Simulation summary

molybdenum interstitial in amorphous Ti42Si8N50, starting positions at the largest voids, after relaxation, mean over sites / r2SCAN (remark: a learned potential made the glass) / Bader charge of Mo at the saddle point of the lowest-barrier hop: 0.69 e / Bader volume of Mo at the transition state of the easiest hop: 17.1 Å^3 / magnetic moment of Mo at the saddle point of the lowest-barrier hop: 0.2 μ_B / nearest-neighbour distance of Mo at the saddle point of the lowest-barrier hop: 2.05 angstrom
molybdenum interstitial in amorphous TiO2, charge state +3, averaged over the lowest-energy site in each cell / r2SCAN (remark: a learned potential made the glass) / atoms-in-molecules (AIM) charge on Mo: 2.10 e / total magnetic moment: 1.7 μ_B
adsorbate-free Mo(110), surface Mo atom (bonded to 10 Mo, and to Zn of the adsorbate; level with the adsorbate-free surface's top heavy atom; one of 4 alike) beside the adsorbed product of the step ZnEt* → Zn* + Et* (earlier: ZnEt2 dissociates at its bond to Et), surface coverage 0.89 nm⁻² / r²SCAN on r²SCAN+rVV10 geometries (remark: the product may have lower forms) / atoms-in-molecules (AIM) charge on Mo in the ground state: -0.07 e / final-state Bader charge of Mo, including the core-hole charge: -0.52 e / spread of the Mo 3d5/2 initial-state shifts across like atoms (highest minus lowest): 0.19 eV
Ti2CN (space group I41/amd), vacancy-assisted molybdenum migration, ordered-alloy cell, substitutional defect at Ti as a complex with a Ti monovacancy / r2SCAN / QTAIM charge of Mo in the ground-state configuration: 1.62 e / m_Mo, lowest-energy state: 0.0 μ_B / ground-state relaxation volume: -1.3 Å^3 / closest Mo-C contact in the lowest-energy structure: 1.98 angstrom / closest Mo-N contact in the lowest-energy structure: 2.16 angstrom
extra Mo atom in porous organosilicate glass (SiCOH) with two methyl groups to three Si, net charge +1, mean of the cells / r2SCAN (remark: the glass is a bond-switching model; an electronic state is unsure; a saddle is unconfirmed) / Q_Bader(Mo) at the saddle point of the migration path: 1.09 e / M_tot at the migration TS: 3.7 μ_B / NN distance of Mo (migration transition state, TS): 1.81 angstrom / network deformation energy of the glass in the activated state of the diffusion hop: 3.81 eV
WC (space group P-6m2), Mo migration by the vacancy mechanism, on W's site, paired with a vacancy of W / r2SCAN / q_Bader(Mo) at the transition state: 1.37 e / transition-state molybdenum magnetic moment: 0.0 μ_B / transition-state relaxation volume: 0.2 Å^3 / closest Mo-C contact in the saddle-point configuration: 2.19 angstrom / closest Mo-W contact in the saddle-point configuration: 2.84 angstrom
single Mo atom on unsupported 1H-phase WSe2 monolayer with one W atom removed, where the adatom comes to rest after approaching the upper face / r²SCAN+rVV10 / atoms-in-molecules (AIM) charge on Mo: 0.98 e / site-projected moment of Mo (Hirshfeld scheme): 2.39 μ_B / total magnetic moment: 0 μ_B / closest Mo–Se distance: 2.37 angstrom
adsorbate-free Ru(0001), Mo atom (in Cl2MoO; bonded to O and 2 Cl, and to 2 Ru of the surface) of the adsorbed product of the step MoO2Cl2 → MoOCl2* + O*, surface coverage 0.99 nm⁻² / r²SCAN on r²SCAN+rVV10 geometries (remark: the product may have lower forms) / atoms-in-molecules (AIM) charge on Mo in the ground state: 1.59 e / final-state Bader charge of Mo, including the core-hole charge: 1.16 e / ΔN_Bader of the adsorbate (core-hole state minus ground state, overestimates charge transfer): 1.24